cubic Y2O3 (Ia-3), F on O's site next to N on O's site, charge -1, spin 1/2, about C1 symmetry, nucleus: Y with 5 O at 2.23 to 2.36 Å and 1 F at 2.32 Å, with the most spin by HSE (remark: hardly checked against measurements for such a metal; this charge is never the stable one; the orbital term is left out, and may be large; the isotropic part lacks core polarization) → ⁸⁹Y HFC principal value (smallest in magnitude) -29.8 MHz, ⁸⁹Y principal hyperfine coupling constant (intermediate in magnitude) -31.0 MHz, largest-magnitude principal value of the ⁸⁹Y hyperfine tensor -40.1 MHz